According to vdW-DF3-opt2, kermesite (antimony oxysulfide) (P-1, triclinic) has a computed minimum direct energy gap of 1.190 eV.

According to PBEsol, the (10-10) surface of V3Mo2Cr4 (P-3m1) (3.6 Å film) has a DOS within ~0.2 eV of EF of 1.222 states/eV per atom.

According to PBEsol+DMFT, Fe1 Ga2 Pt1 Rh4 (P4/mmm, tetragonal) has a largest long-lived d-shell local moment in the paramagnetic state of 2.758 Bohr magnetons and an instantaneous d-shell moment (maximum over sites) of 2.946 Bohr magnetons.

According to PBEsol, the (10-11) surface of Ir2Cu3 (R-3m) (9.2 Å film) has a DOS within ~0.2 eV of EF of 0.857 states/eV per atom.

At the PET-OMat-S (machine-learned potential) level, In substituting for Zn in Hg3ZnSTe3 (R3m) (1 in 4) shows an energy of substitution of 0.23 eV.

According to r2SCAN+rVV10, the point defect In_Zr (6-fold site) in hexagonal zirconium monoxide (site fraction 1/18) has an energy of substitution of 4.25 eV.

According to SG4, Os1 Ru1 Te4 (P2/m, monoclinic) has a directionally averaged hole effective mass (harmonic mean) of 0.385 m₀.

According to EAM (force field), Al7 Co8 W1 (I4/mmm, tetragonal) (dopants close together) has an E_int of the pair (< 0 for attraction) of -0.329 eV.

According to BEEF-vdW, C1 Co1 La2 Mg1 (P4/mmm, tetragonal) has a DOS within ~0.4 eV of EF of 0.723 states/eV per atom.

At the HSE06 level, the point defect Oᵢ (q = 0) in Ca1 Mg3 O4 (Pmmm, orthorhombic) (32-atom host supercell) shows a computed widest DOS gap near the Fermi level EF of 6.079 eV and a computed electronic gap between occupied and empty levels of 6.079 eV.

At the N12-SX level, the (010) surface plane of Cd1 Cu2 S1 Se3 Si1 (Cm, monoclinic) (11.9 Å slab) shows a computed energy band gap of 2.07 eV.

According to r2SCAN+SOC, the point defect Hf_Nb in Ge1 Nb2 (I4/mcm, tetragonal) (site fraction 1/16) has an energy of substitution of -0.47 eV.

At the r²SCAN level, Co1 Ni4 Pt3 (C2, monoclinic) shows a computed energy band gap of 0.00 eV.

At the PBEsol level, YAlNb2O8 (C2) (remark: doubtful: the cell and its end members may not have kept one structure) shows an energy of mixing ΔE_mix (reference states: YNbO₄ and AlNbO₄, both in space group C2/c) of 73.05 meV/atom.

According to r²SCAN, the point defect v_In (q = 0) (site 2 of 5) in As4 Ga2 In5 P3 (Cm, monoclinic) (relative to the pure elements, supercell of 42 atoms) has a ΔEf of 3.66 eV.

According to r²SCAN, Hg2 S1 Se5 Te2 Zn6 (P1, triclinic) (dopants close together) (remark: doubtful: the reference from which the result counts may be unsound) has an E_int of the pair (< 0 for attraction) of -0.091 eV.

At the HSE06 level, Ta3W2Ru (P4/mmm) shows a DOS within ~0.2 eV of EF of 0.379 states/eV per atom.

According to PBEsol, the point defect Rh_Ti in monoclinic barium orthotitanate (site fraction 1/4) has a cell length a of 6.064 Å, a b-axis length of 7.645 Å, a cell parameter along the c axis of 11.72 Å, a doped-site bond distance d_avg, averaged over the 4 nearest neighbours of 1.895 Å and a ΔV_atom/V_atom of -0.349 %.

According to PET-OMat-S (machine-learned potential), As1 K2 Mg2 Sb1 (P4mm, tetragonal) has a second-order elastic constant C44 of 12.20 GPa, a Hill-averaged Poisson ratio of 0.227, a polycrystalline longitudinal sound velocity of 3.863 km/s, a shear sound speed (polycrystalline) of 2.295 km/s and a Debye temperature ΘD from the average sound velocity of 243.3 K.

According to r²SCAN, the point defect v_Mg (q = 0) in As1 Mg4 P2 Rb1 (P4/mmm, tetragonal) (relative to the pure elements, supercell of 32 atoms) has a ΔEf of 3.33 eV.

At the PBEsol level, As3 Be2 N1 Si2 (C2, monoclinic) shows a median photon energy hν for optical transitions of 4.278 eV.

At the TM level, a sheet of Sb2STe2 (R-3m) (1 layer) shows a valence band maximum below the vacuum level of 4.93 eV.

According to PBEsol, the point defect Ti_Hf in Hf1 Pd3 (Pm-3m, cubic) (site fraction 1/8) (remark: doubtful: the average over energy may be far from the value at the Fermi level itself, and can even change the other way) has a DOS within ~0.4 eV of EF of 0.381 states/eV per atom.

According to PBEsol, a neutral Ti vacancy (site 4 of 4) in Ti7CN6 (C2/m) (42-atom cell, from the pure elements) has a ΔEf of 3.68 eV.